DFT results

We ran rVV10 on a 2D slab of SnInScF6 (P3) (1-layer-thick film) and found that its E_f is -2.9 eV/atom.